WSSe, 2D slab, bilayer, parallel stacking, S over W; PBE (remark: doubtful); ionization energy: 4.27 eV
SnSi<sub>2</sub>GeO<sub>8</sub> (P-4m2), (1,1) superlattice; PBEsol; mean electron mass: 0.54 m_e
SnGeSeS (Cm), (2,2) superlattice; PBEsol; density: 5.345 g/cm³; mean distance to the nearest neighbour: 2.605 Å; lattice constant a: 5.740 Å; lattice constant b: 5.697 Å; lattice constant c: 11.49 Å; β of the conventional cell: 90.83 °
HfPdCdZn (Pmmm); PET-MAD-S 1.6 (machine-learned potential); bulk modulus: 116 GPa
InAlGaN<sub>2</sub>Sb (Cm), (1,1) superlattice; PBEsol; density of states within about 0.4 eV of the Fermi level: 0.184 states/eV per atom
MgCdSi<sub>2</sub>As<sub>2</sub>P<sub>2</sub> (C2), (1,1) superlattice; MACE-MPA-0 (machine-learned potential); elastic Debye temperature: 317.0 K
Bi<sub>2</sub>S<sub>3</sub>, 2D slab, bilayer, parallel stacking, S over Bi; PET-OMat-S+D3(BJ) (machine-learned potential); binding energy of the two layers: 0.304 J/m²
ordered Mo<sub>0.5</sub>W<sub>0.5</sub>Re<sub>3</sub> (P-6m2), (2,2) superlattice; PBEsol; density: 19.54 g/cm³; mean distance to the nearest neighbour: 2.725 Å; lattice constant a: 2.753 Å; lattice constant c: 36.17 Å; mean distance from Mo to its 12 nearest neighbours: 2.776 Å; mean distance from W to its 12 nearest neighbours: 2.788 Å
WSTe, 2D slab, bilayer, parallel stacking, S over W; LDA; calculated band gap: 0.25 eV
InTe, 2D slab; LDA; calculated smallest direct gap: 1.716 eV
tetragonal perovskite KNbO<sub>3</sub>; SCAN (remark: doubtful); mean electron mass: 0.45 m_e
CdSiSeTe2, sheet; PBEsol (remark: doubtful); work function: 4.48 eV
V<sub>4</sub>C<sub>2</sub>AsP (P-6m2), (1,1) superlattice; PET-OMAD-S (machine-learned potential); bulk modulus: 210 GPa
Cd4TeSSe2 (Cm), 1 + 1 superlattice; LAK; density of states within about 0.4 eV of the Fermi level: 0.075 states/eV per atom
wurtzite AlSb; PBE; lattice constant a: 4.385 Å; lattice constant c: 7.217 Å; density: 4.111 g/cm³; mean distance to the nearest neighbour: 2.690 Å; mean distance from Sb to its 4 nearest neighbours: 2.692 Å; vs experiment: AlSb (F-43m): density = 4.3 g/cm³
KTlTeCl<sub>6</sub> (F-43m), (1,1) superlattice; PBE; hole mass (harmonic mean over directions): 2.270 m_e
Zr<sub>3</sub>CN (R-3); LDA; volume: 14.3 Å³/atom
ZrSnSe<sub>2</sub>S<sub>2</sub> (P3m1), (4,4) superlattice; RPBE (remark: doubtful: the gap is so narrow that the bands may be inverted); hole mass (harmonic mean over directions): 0.264 m_e
NaLiSb2Se4 (Pmm2), 3 + 3 superlattice; r2SCAN; volume: 24.6 Å³/atom
Ba<sub>6</sub>PNBi<sub>2</sub> (P-3m1), (1,1) superlattice; PET-OMat-S+D3(BJ) (machine-learned potential); volume: 37.6 Å³/atom
CdZnS2 (P-4m2); PBE; volume: 22.9 Å³/atom
SrBaHf2O6 (strontium barium hafnium oxide) (P4/mmm); HSE06@PBE; calculated band gap: 5.51 eV
Ta<sub>2</sub>MoCo (Fm-3m); PBE; net moment: 0.24 μB/atom
RbCaYTe<sub>3</sub> (Cmcm); MACE-MPA-0 (machine-learned potential); elastic Debye temperature: 130.0 K